Simulation summary

ScWN3 (C2/c) by MS2 → cell volume per atom 14 Å³/atom
Ca4Ti3O10 (Pbca), (001) surface by r²SCAN → surface energy γ 0.9 J/m2
Ni3Ga3Ge (R-3m) by r²SCAN → cell volume per atom 13 Å³/atom
Na3Bi2O6 (P2) by r²SCAN → heat of formation -1.4 eV per atom
La4Ni3O12 (C2/m) by HSE06 → calculated minimum direct energy gap 2.21 eV
ZnZr2N2Se2 (R3m) by r²SCAN → magnetic moment 0.0 μB/atom
V2O3(SO4)2 (C2) by HSE06 → calculated minimum direct energy gap 2.54 eV
FePt2Cd (P4/mmm) by r²SCAN → magnetic moment 0.0 μB/atom
Hg2CdZnS4 (P2), temperature: 300, doping: 19 by r2SCAN with spin-orbit coupling → conductivity effective mass m*_c for 10¹⁹ cm⁻³ n-type doping at 300 K 0.15 m_0, maximum n-type power factor at 300 K (τ = 10 fs) 1.1 μW/(cm K²), n-type PF_max (best axis, 300 K, τ = 10 fs) 1.3 μW/(cm K²), hole inertial (conductivity) effective mass at 300 K for p = 10¹⁹ cm⁻³ 1.21 m_0, (S²σ)_max for hole doping (CRTA, τ = 10 fs, T = 300 K) 6.8 μW/(cm K²), maximum p-type power factor along the best axis at 300 K (τ = 10 fs) 9.7 μW/(cm K²)
WRe3Fe4P4 (Pmc2_1), hydrogen at an interstitial site by r²SCAN → binding energy for single-H insertion -1.11 eV, volume change on inserting one H atom 2.8 Å^3, change in total magnetization of the cell upon insertion of one H atom 0.00 μ_B
NiPd4Pt2 (I4/mmm) by r²SCAN → magnetic moment 0.5 μB/atom
RbCu2TaS4 (C2/m) by r²SCAN → cell volume per atom 22 Å³/atom